At the LDA level, a neutral vacancy on the sulfur sublattice in hafnium zirconium tantalum sulfide (HfZrTaS₆) (P312) (27-atom host supercell, chemical potentials taken from the elemental phases) (remark: doubtful: it includes the strain energy of another functional's geometry) shows a defect formation energy of 3.49 eV.
At the MACE-MPA-0 (machine-learned potential) level, a neutral vacancy on the iron sublattice (14-fold site) in zirconium iron germanide (ZrFe₃Ge₂) (P6₃/mmc) (36-atom host supercell, chemical potentials taken from the elemental phases) shows a defect formation energy of 1.22 eV.
According to OFR2, a neutral tellurium antisite on the lead site (site 2 of 3) in Mg1 Pb3 Se2 Te2 (R3m) (32-atom host supercell, chemical potentials taken from the elemental phases) (remark: doubtful: it includes the strain energy of another functional's geometry) has a defect formation energy of 2.02 eV.
According to PBEsol, a neutral Si vacancy (site 2 of 3) in Zr2CoPt3Si4 (P-4m2) (40-atom cell, from the pure elements) has a defect formation energy of 2.10 eV.
At the r2SCAN level, a neutral H interstitial in Cu2Ni3Ge2 (R-3m) (28-atom cell, from the pure elements) shows a defect formation energy of 0.43 eV.
According to PBEsol, a neutral vacancy on the silicon sublattice (next to 5 Pt, 2 Si and 1 Ti) in Ge1 Pt3 Si3 Ti1 (Pm) (32-atom host supercell, chemical potentials taken from the elemental phases) has a defect formation energy of 1.07 eV.
At the SevenNet-l3i5 (machine-learned potential) level, a neutral gallium antisite on the carbon site in titanium gallium carbide (Ti₄GaC₂) (Cmcm) (42-atom host supercell, chemical potentials taken from the elemental phases) shows a defect formation energy of 3.04 eV.
At the AM05 level, a neutral vanadium antisite on the copper site in intermetallic VCuGa₂ (P4/mmm) (32-atom host supercell, chemical potentials taken from the elemental phases) shows a defect formation energy of 0.58 eV.
According to HSE06, a neutral Sb vacancy (site 1 of 6) in In5Ga2AsSb6 (P1) (28-atom cell, from the pure elements) (remark: doubtful: it includes the strain energy of another functional's geometry) has a defect formation energy of 3.29 eV.
According to MS0, a neutral Fe-on-Mn antisite in Mn2Cr3FeO8 (R-3m) (28-atom cell, from the pure elements) (remark: doubtful: it includes the strain energy of another functional's geometry) has a defect formation energy of 1.55 eV.
At the PET-OMAD-S (machine-learned potential) level, a neutral Ga interstitial in Ca4Ga2Al (R-3m) (28-atom cell, from the pure elements) shows a defect formation energy of -0.96 eV.
According to OFR2, a neutral vacancy on the tin sublattice in titanium tin carbide (Ti₃SnC) (Cmcm) (30-atom host supercell, chemical potentials taken from the elemental phases) (remark: doubtful: it includes the strain energy of another functional's geometry) has a defect formation energy of 3.18 eV.
According to PET-OMat-S (machine-learned potential), a neutral vacancy on the gallium sublattice (site 1 of 4) in gallium aluminum arsenide (Ga₂AlAs₃) (P3m1) (36-atom host supercell, chemical potentials taken from the elemental phases) has a defect formation energy of 3.01 eV.
According to PET-MAD-S 1.6+D3(BJ) (machine-learned potential), neutral interstitial gallium in chalcopyrite CuGaTe₂ (32-atom host supercell, chemical potentials taken from the elemental phases) has a defect formation energy of 1.47 eV.
According to PBEsol+D3(BJ), a neutral vacancy on the phosphorus sublattice in As4 Ca3 P2 Sr3 (P-62m) (36-atom host supercell, chemical potentials taken from the elemental phases) (remark: doubtful: it includes the strain energy of another functional's geometry) has a defect formation energy of 2.11 eV.
According to r2SCAN, a neutral vacancy on the barium sublattice (site 1 of 2) in barium lanthanum tin oxide (Ba₃LaSn₂O₉) (P-3m1) (30-atom host supercell, chemical potentials taken from the elemental phases) has a defect formation energy of 10.11 eV.